Computed values

- polar o-phase (Pca21) Hf0.5Zr0.5O2 (001) film with 6 layers of metal ions and vacuum on both sides, c is the polar axis, cation planes alternate between Hf and Zr, added ion pairs (H⁺ on the negative surface, OH⁻ on the positive), 1 per 1×2 cell of 53 Å²: PBEsol on r2SCAN+rVV10 geometries (remark: not checked against measurements; includes the effect of the field from its faces' net charge; rough, as the bare film leaves this phase) ΔE_rxn per pair of charges added to the faces (clean-slab reference, H2O consumed, exothermic if negative) -0.854 eV
- a free-standing (011) film of 8 cation layers cut from polar orthorhombic (Pca21) HfO2, polar axis c, with 1 × (O replaced by NH) on each face per 37 Å² cell: HSE06 on r2SCAN+rVV10 geometries (remark: not checked against measurements; includes the effect of the field from its faces' net charge; it may have no barrier to the lower form; rough, as the bare film leaves this phase; only metastable) reaction energy ΔE per replacement of O with NH on the pristine film, consuming NH3 and releasing H2O (negative if favourable) 1.923 eV